Simulation summary

When ScInGa2O6 (space group R3) (-3.6% uniaxial strain along [1-100], other dimensions held) is calculated with PBEsol, the mean distance to the nearest neighbour is 1.948 Å, the shortest distance from Ga to its first shell of neighbours is 1.912 Å and the longest distance from Ga to its first shell of neighbours is 2.064 Å.

We ran MACE-MPA-0+D3(BJ) (machine-learned potential) on monoclinic Zn2SO4 (space group P2/c) (under biaxial strain of -1.5% in the (001) plane) and found that its energy relative to the unstrained cell is 0.770 meV/atom and its mean in-plane stress, positive in tension is -0.581 GPa.

We ran PBEsol on rhombohedral GeSnPCl (space group R3m) and found that its elastic constant C33 is 66.46 GPa and its elastic constant C44 is 32.96 GPa.

When TaNbFe4Al2 (space group R-3m) is calculated with PBE, the formation energy is -0.44 eV/atom.

We ran r²SCAN on monoclinic Ta2ScYO8 (space group P2) (under biaxial strain of +1.5% in the (010) plane) and found that its longest distance from O to its first shell of neighbours is 2.346 Å and its strain normal to the (010) plane is -1.405 %.

When AgCuAl2 (space group Cm) is calculated with PBE, the volume is 15.4 Å³/atom.

We ran PBE+D3 on a sheet of Sn3S4Se2 (+0.75% uniaxial strain in its plane, at right angles to a shortest lattice vector) and found that its mean electron effective mass is 0.35 m_e.

When trigonal Al5GaIn2N8 (space group P3m1) (under biaxial strain of +1.6% in the (0001) plane) is calculated with PET-MAD-S 1.6 (machine-learned potential), the volume is 12.0 Å³/atom.

When monoclinic Al2B3N4Sb (space group Cm) is calculated with PET-OMAD-S (machine-learned potential), the volume is 10.3 Å³/atom.

When tetragonal Ti2Hf3N5 (space group I4/mmm) is calculated with PW91, the volume is 11.0 Å³/atom.

When BeZnS2 (space group P3m1) is calculated with PBE, the bulk modulus is 78 GPa.

When an atomically thin sheet of GeSb2Se4 is calculated with HSEsol, the calculated smallest direct gap is 0.558 eV.